First-principles data

r²SCAN predicts that RhSCl in R-3m has a formation enthalpy of -0.77 eV/atom. r²SCAN predicts that InBi in P42/mnm has a formation enthalpy of -0.02 eV/atom. r²SCAN+U predicts that SrZnNiO3 in Pmmn has a formation enthalpy of -1.95 eV/atom. r²SCAN gives Ca2Cu5N3 in Pmm2 a formation enthalpy of -0.35 eV/atom. r²SCAN predicts that BaSiBi2 in P4/mmm has a formation enthalpy of -0.29 eV/atom. r²SCAN gives Ga4O5 in Cm a formation enthalpy of -1.89 eV/atom. r²SCAN gives Mn8InGa in I4/mmm a formation enthalpy of -0.07 eV/atom. PBEsol gives Nb8V10Sn5SbH2 in Pmmm a formation enthalpy of -0.13 eV/atom.